Simulation summary

Calculations on the (001) surface of Pt3S2Se2Te2 [C2/m] (17.4 Å film) with HSE06 yield a mean density of states in a window of roughly ±0.2 eV centred on EF of 0.230 states/eV per atom.
Calculations on Ti3Nb3Ge2Si [P-62m, no. 189] with HSE06 yield a mean density of states in a window of roughly ±0.2 eV centred on EF of 0.410 states/eV per atom.
Calculations on ZrNbN(100) surface [P4/nmm, no. 129] (8.2 Å thick) with PBEsol yield a mean density of states in a window of roughly ±0.2 eV centred on EF of 0.740 states/eV per atom.
With TM, we obtain for the (110) surface of Ba3Ca [P4/mmm] (10.1 Å film) a mean density of states in a window of roughly ±0.2 eV centred on EF of 1.645 states/eV per atom.